Compound & Space group & Theory & Bulk modulus [GPa] \\
\hline
PtSe4Sn & Imma & r2SCAN & 41 \\
InAl2P2N & Imm2 & PET-OMAD-S (machine-learned potential) & 96 \\